[PBEsol] ZrTiO4 (P21/m): E_form = -3.28 eV per atom [observed: ZrTiO4 (Pbcn): formation enthalpy = -2024.1 kJ/mol, or -3.4964 eV/atom (298 K)]
[PBEsol] TaWAs2 (Pmm2), -2.4% biaxial strain in the (100) plane: atomic volume = 16.0 Å³ per atom
[rev-vdW-DF2] trigonal Nb2Si6C5Ge3 (P3m1): E_form = 0.11 eV per atom
[PBEsol] Hf2VO6 (P-3m1): E_form = -3.00 eV per atom
[r2SCAN+rVV10] trigonal Pt5S7Se3 (P3m1), P3m1-type order, 10% pairs of dissimilar atoms (remark: doubtful: it includes the strain energy of another functional's geometry): E_form = -0.48 eV per atom
[TPSS] Sc2FeAlO6 (Fm-3m): net magnetization = 0.10 Bohr magnetons per atom
[PBEsol] Mg2Zn3O5 (R3m), +1.6% biaxial strain in the (0001) plane: strain energy Es = 4.066 meV atom⁻¹, half-trace of the in-plane stress tensor (compression negative) = 3.948 GPa
[PBEsol+D3(BJ)] InGa3Te4 (P3m1): theoretical min. direct gap = 0.189 eV